Calculated properties

compound & symmetry & system & theory & result \\
\hline
Ca0.875Sr0.125V4O9 & P4/n & random alloy & r2SCAN+U & average magnitude of the local V spin moment (atomic spheres) 0.70 Bohr magnetons \\
Ni$_x$Mg$_{1-x}$WO$_4$ (x = 0.25) & P2/c, no. 13 & random-alloy phase & r2SCAN+U & average magnitude of the local Ni spin moment (atomic spheres) 1.71 Bohr magnetons \\
Ni$_x$Zn$_{1-x}$Pt (x = 0.25) & P4/mmm, no. 123 & random-alloy phase & DFT-r2SCAN & average magnitude of the local Ni spin moment (atomic spheres) 0.96 Bohr magnetons; average magnitude of the local Pt spin moment (atomic spheres) 0.07 Bohr magnetons \\
CaV$_x$Sn$_{1-x}$O$_3$ (x = 0.125) & Pnma, no. 62 & random-alloy phase & r2SCAN+U & average magnitude of the local V spin moment (atomic spheres) 0.79 Bohr magnetons \\